First-principles data

Compound & System & Functional & Remark & Computed change in E$_{g}$ on adding as many electrons to the undoped host in jellium [eV] \\
\hline
GaAlAs2 (P-4m2) with Se on 6.25% of the As sites (1.4×10²¹ cm⁻³) & ordered alloy, periodic array of neutral dopants, at the undoped r2SCAN lattice, no spin-orbit coupling & LAK on r2SCAN geometries & the same calculation in HSE06 missed its lab check & -0.005 \\